{"compound": "amorphous In-Ga-O with In:Ga = 2:1", "system": "In atom (bonded to 5 O at 2.07 to 2.53 Å), melt-quench model no. 4, without defects", "method": "r²SCAN with semicore states", "remark": "such values missed their lab check, which had only other elements; a learned potential made the glass", "quadrupole coupling C_Q of ¹¹⁵In [MHz]": 142}
{"compound": "amorphous indium gallium zinc oxide with an atomic ratio of In:Ga:Zn = 4:1:1", "system": "In atom (with a share of the trapped electrons; neighbours O at 2.16, 2.16, 2.21, 2.23 and 2.26 Å; nearest metal Ga at 2.93 Å; 3.87 Å from the defect) at interstitial H (charge -1; as a hydroxyl; nearest metals In at 2.4 Å, Ga at 2.5 Å, In at 2.5 Å, In at 2.6 Å and Zn at 2.7 Å)", "method": "LAK on r²SCAN geometries", "remark": "such values missed their lab check, which had only other elements; a learned potential made the glass; it may ionize in a larger cell; metals trap two of the electrons, and in HSE06 such forms are almost never as stable as charge +1; includes a lasting rearrangement of the glass", "quadrupole coupling C_Q of ¹¹⁵In [MHz]": 104, "field-gradient asymmetry η": 0.28}
{"compound": "In2O3 (amorphous)", "system": "In atom (neighbours O at 2.04, 2.14, 2.18, 2.21 and 2.45 Å; H at 1.87 Å; nearest metal In at 3.27 Å; 1.87 Å from the defect) at an O vacancy holding one H (charge -1; as H on metal; the missing O was bonded to 3 In; nearest metals In at 1.7 Å, In at 1.9 Å, In at 2.2 Å, In at 3.3 Å and In at 3.7 Å)", "method": "r²SCAN", "remark": "such values missed their lab check, which had only other elements; a learned potential made the glass; the structure isn't a minimum in HSE06; it may ionize in a larger cell; metals trap two of the electrons, and in HSE06 such forms are almost never as stable as charge +1", "quadrupole coupling C_Q of ¹¹⁵In [MHz]": 300, "field-gradient asymmetry η": 0.74}
{"compound": "amorphous In-Zn-O with In:Zn = 2:1", "system": "In atom (bonded to 6 O; 2.64 Å from the defect) at interstitial H (charge +1; as a hydroxyl; nearest metals Zn at 2.4 Å, In at 2.6 Å, Zn at 2.8 Å, In at 2.9 Å and In at 2.9 Å)", "method": "LAK on r²SCAN geometries", "remark": "such values missed their lab check, which had only other elements; a learned potential made the glass", "quadrupole coupling C_Q of ¹¹⁵In [MHz]": -165}
{"compound": "amorphous In-Ga-Zn oxide (In:Ga:Zn = 3:1:1)", "system": "In atom (bonded to 6 O at 2.10 to 2.28 Å), defect-free, quenched sample 5", "method": "LAK on r²SCAN geometries", "remark": "such values missed their lab check, which had only other elements; a learned potential made the glass", "quadrupole coupling C_Q of ¹¹⁵In [MHz]": 156}
{"compound": "amorphous In-Ga-O with In:Ga = 1:1", "system": "In atom (bonded to 5 O at 2.07 to 2.25 Å) (the lower in coupling of 2 such), melt-quench model no. 8, without defects", "method": "LAK on r²SCAN geometries", "remark": "such values missed their lab check, which had only other elements; a learned potential made the glass; the sign means little, as η is near 1", "quadrupole coupling C_Q of ¹¹⁵In [MHz]": 257}
{"compound": "amorphous In-Zn-O with In:Zn = 5:1", "system": "In atom (bonded to 6 O; to 5 O without the defect; 2.47 Å from the defect) at interstitial H (charge -1; as a hydroxyl; nearest metals In at 2.5 Å, In at 2.5 Å, In at 2.6 Å, In at 2.9 Å and In at 2.9 Å)", "method": "r²SCAN", "remark": "such values missed their lab check, which had only other elements; a learned potential made the glass; the structure isn't a minimum in HSE06; it may ionize in a larger cell; metals trap two of the electrons, and in HSE06 such forms are almost never as stable as charge +1; includes a lasting rearrangement of the glass", "quadrupole coupling C_Q of ¹¹⁵In [MHz]": 269, "field-gradient asymmetry η": 0.24}
{"compound": "amorphous indium gallium zinc oxide with an atomic ratio of In:Ga:Zn = 3:1:2", "system": "In atom (bonded to 4 O; 3.80 Å from the defect) at an O vacancy with one H 2.1 Å away (charge -1; as H on metal; the missing O was bonded to 3 In; the metals nearest to the vacant site are In at 1.8 Å, In at 2.1 Å, In at 2.5 Å, In at 3.7 Å and In at 3.7 Å)", "method": "r²SCAN", "remark": "such values missed their lab check, which had only other elements; a learned potential made the glass; the structure isn't a minimum in HSE06; it may ionize in a larger cell; metals trap two of the electrons, and in HSE06 such forms are almost never as stable as charge +1", "quadrupole coupling C_Q of ¹¹⁵In [MHz]": 228, "field-gradient asymmetry η": 0.14}
{"compound": "amorphous In-Ga-Zn oxide (In:Ga:Zn = 10:1:1)", "system": "In atom (bonded to 6 O at 2.09 to 2.58 Å), defect-free, quenched sample 6", "method": "LAK on r²SCAN geometries", "remark": "such values missed their lab check, which had only other elements; a learned potential made the glass", "quadrupole coupling C_Q of ¹¹⁵In [MHz]": 284}
{"compound": "amorphous indium gallium zinc oxide with an atomic ratio of In:Ga:Zn = 5:1:3", "system": "In atom (bonded to 5 O; 2.93 Å from the defect) at interstitial H (charge +1; as a hydroxyl; nearest metals In at 2.6 Å, In at 2.6 Å, In at 2.7 Å, In at 2.7 Å and In at 2.8 Å)", "method": "r²SCAN", "remark": "such values missed their lab check, which had only other elements; a learned potential made the glass", "quadrupole coupling C_Q of ¹¹⁵In [MHz]": 283, "field-gradient asymmetry η": 0.31}
{"compound": "amorphous In-Ga oxide (In:Ga = 3:1)", "system": "In atom (bonded to 7 O at 2.09 to 2.35 Å), defect-free, quenched sample 6", "method": "LAK on r²SCAN geometries", "remark": "such values missed their lab check, which had only other elements; a learned potential made the glass", "quadrupole coupling C_Q of ¹¹⁵In [MHz]": -184}
{"compound": "amorphous In-Ga-Zn oxide (In:Ga:Zn = 2:3:1)", "system": "In atom (with a share of the trapped electrons; neighbours O at 2.09, 2.24 and 2.26 Å; nearest metal Zn at 2.54 Å; 1.81 Å from the defect) at an O vacancy (charge 0; the missing O was bonded to 2 In, 1 Ga and 1 Zn; nearest metals Zn at 1.4 Å, In at 1.8 Å, In at 2.3 Å, Ga at 2.7 Å and Ga at 3.8 Å)", "method": "LAK on r²SCAN geometries", "remark": "such values missed their lab check, which had only other elements; a learned potential made the glass", "quadrupole coupling C_Q of ¹¹⁵In [MHz]": -434, "field-gradient asymmetry η": 0.50}
{"compound": "amorphous indium gallium zinc oxide with an atomic ratio of In:Ga:Zn = 1:4:1", "system": "In atom (neighbours O at 2.08, 2.16, 2.20, 2.34 and 2.43 Å; H at 1.84 Å; nearest metal Ga at 3.19 Å; 1.84 Å from the defect) at an O vacancy holding one H (charge -1; as H on metal; the missing O was bonded to 1 In, 2 Ga and 1 Zn; nearest metals Zn at 2.1 Å, In at 2.2 Å, Ga at 2.2 Å, Ga at 2.8 Å and Zn at 3.1 Å)", "method": "LAK on r²SCAN geometries", "remark": "such values missed their lab check, which had only other elements; a learned potential made the glass; it may ionize in a larger cell; metals trap two of the electrons, and in HSE06 such forms are almost never as stable as charge +1", "quadrupole coupling C_Q of ¹¹⁵In [MHz]": 338, "field-gradient asymmetry η": 0.27}
{"compound": "amorphous In-Ga-Zn oxide (In:Ga:Zn = 2:1:3)", "system": "In atom (bonded to 6 O; 3.98 Å from the defect) at an O vacancy holding one H (charge -1; as H on metal; the missing O was bonded to 2 In and 1 Ga; nearest metals In at 1.9 Å, Ga at 1.9 Å, In at 2.4 Å, Zn at 2.6 Å and Zn at 3.3 Å)", "method": "HSE06 on r²SCAN geometries", "remark": "such values missed their lab check, which had only other elements; a learned potential made the glass; it may ionize in a larger cell; metals trap two of the electrons, and in HSE06 such forms are almost never as stable as charge +1; the sign means little, as η is near 1", "quadrupole coupling C_Q of ¹¹⁵In [MHz]": -345}
{"compound": "amorphous In-Ga-Zn oxide (In:Ga:Zn = 1:3:2)", "system": "In atom (bonded to 6 O; 2.83 Å from the defect) at interstitial H (charge +1; as a hydroxyl; nearest metals Ga at 2.3 Å, Zn at 2.4 Å, Zn at 2.4 Å, Ga at 2.7 Å and Zn at 2.7 Å)", "method": "r²SCAN", "remark": "such values missed their lab check, which had only other elements; a learned potential made the glass", "quadrupole coupling C_Q of ¹¹⁵In [MHz]": -263, "field-gradient asymmetry η": 0.78}
{"compound": "amorphous indium gallium zinc oxide with an atomic ratio of In:Ga:Zn = 1:2:1", "system": "In atom (bonded to 5 O at 2.06 to 2.24 Å), melt-quench model no. 5, without defects", "method": "LAK on r²SCAN geometries", "remark": "such values missed their lab check, which had only other elements; a learned potential made the glass", "quadrupole coupling C_Q of ¹¹⁵In [MHz]": -245}
{"compound": "amorphous indium gallium zinc oxide with an atomic ratio of In:Ga:Zn = 5:1:6", "system": "In atom (bonded to 5 O at 2.04 to 2.17 Å), melt-quench model no. 6, without defects", "method": "LAK on r²SCAN geometries", "remark": "such values missed their lab check, which had only other elements; a learned potential made the glass", "quadrupole coupling C_Q of ¹¹⁵In [MHz]": 42}
{"compound": "amorphous In-Zn oxide (In:Zn = 1:5)", "system": "In atom (bonded to 5 O and 1 H; to 6 O without the defect; 2.04 Å from the defect) at an O vacancy holding one H (charge +1; as H on metal; the missing O was bonded to 2 In and 2 Zn; nearest metals Zn at 2.0 Å, In at 2.2 Å, Zn at 2.3 Å, In at 2.4 Å and In at 2.8 Å)", "method": "LAK on r²SCAN geometries", "remark": "such values missed their lab check, which had only other elements; a learned potential made the glass", "quadrupole coupling C_Q of ¹¹⁵In [MHz]": -126}
{"compound": "amorphous indium gallium zinc oxide with an atomic ratio of In:Ga:Zn = 2:1:1", "system": "In atom (bonded to 5 O and 1 H; to 5 O without the defect; 2.30 Å from the defect) at an O vacancy holding one H (charge -1; as H on metal; the missing O was bonded to 1 In, 1 Ga and 1 Zn; nearest metals Ga at 1.5 Å, In at 1.9 Å, Zn at 2.4 Å, Ga at 3.4 Å and Ga at 3.6 Å)", "method": "HSE06 on r²SCAN geometries", "remark": "such values missed their lab check, which had only other elements; a learned potential made the glass; it may ionize in a larger cell; metals trap two of the electrons, and in HSE06 such forms are almost never as stable as charge +1", "quadrupole coupling C_Q of ¹¹⁵In [MHz]": -330}
{"compound": "amorphous In-Ga-Zn oxide (In:Ga:Zn = 2:1:2)", "system": "In atom (bonded to 6 O; 3.04 Å from the defect) at interstitial H (charge -1; as a hydroxyl; nearest metals Zn at 2.4 Å, In at 2.5 Å, Zn at 2.7 Å, In at 2.9 Å and In at 3.0 Å)", "method": "LAK on r²SCAN geometries", "remark": "such values missed their lab check, which had only other elements; a learned potential made the glass; it may ionize in a larger cell; metals trap two of the electrons, and in HSE06 such forms are almost never as stable as charge +1", "quadrupole coupling C_Q of ¹¹⁵In [MHz]": -186}
{"compound": "amorphous indium gallium zinc oxide with an atomic ratio of In:Ga:Zn = 3:2:1", "system": "In atom (bonded to 5 O; 3.32 Å from the defect) at an O vacancy with one H 2.9 Å away (charge -1; as H on metal; the missing O was bonded to 1 In, 1 Ga and 2 Zn; the metals nearest to the vacant site are Ga at 1.7 Å, In at 1.9 Å, Zn at 2.2 Å, Zn at 2.3 Å and In at 3.6 Å)", "method": "LAK on r²SCAN geometries", "remark": "such values missed their lab check, which had only other elements; a learned potential made the glass; it may ionize in a larger cell; metals trap two of the electrons, and in HSE06 such forms are almost never as stable as charge +1", "quadrupole coupling C_Q of ¹¹⁵In [MHz]": -156}
{"compound": "amorphous In-Ga-O with In:Ga = 1:2", "system": "In atom (bonded to 6 O; to 5 O without the defect; 3.19 Å from the defect) at an O vacancy holding one H (charge +1; as H on metal; the missing O was bonded to 3 Ga; nearest metals Ga at 1.7 Å, Ga at 1.9 Å, Ga at 2.2 Å, In at 3.2 Å and Ga at 3.7 Å)", "method": "LAK on r²SCAN geometries", "remark": "such values missed their lab check, which had only other elements; a learned potential made the glass; includes a lasting rearrangement of the glass; the sign means little, as η is near 1", "quadrupole coupling C_Q of ¹¹⁵In [MHz]": 291}
{"compound": "amorphous In-Ga-Zn oxide (In:Ga:Zn = 1:1:4)", "system": "In atom (bonded to 6 O; 3.59 Å from the defect) at an O vacancy with one H 3.4 Å away (charge -1; as H on metal; the missing O was bonded to 1 Ga and 2 Zn; the metals nearest to the vacant site are Zn at 1.6 Å, Zn at 1.7 Å, Zn at 2.1 Å, Zn at 2.2 Å and Zn at 3.3 Å)", "method": "LAK on r²SCAN geometries", "remark": "such values missed their lab check, which had only other elements; a learned potential made the glass; it may ionize in a larger cell; metals trap two of the electrons, and in HSE06 such forms are almost never as stable as charge +1; includes a lasting rearrangement of the glass", "quadrupole coupling C_Q of ¹¹⁵In [MHz]": 207}
{"compound": "InGaZnO4 (amorphous)", "system": "In atom (bonded to 6 O; to 5 O without the defect; 2.79 Å from the defect) at an O vacancy holding two H (charge 0; as one H on metal and a hydroxyl; the missing O was bonded to 3 In; nearest metals In at 2.0 Å, In at 2.2 Å, In at 2.3 Å, Zn at 3.0 Å and In at 3.2 Å)", "method": "r²SCAN", "remark": "such values missed their lab check, which had only other elements; a learned potential made the glass; includes a lasting rearrangement of the glass; the sign means little, as η is near 1", "quadrupole coupling C_Q of ¹¹⁵In [MHz]": 191, "field-gradient asymmetry η": 0.99}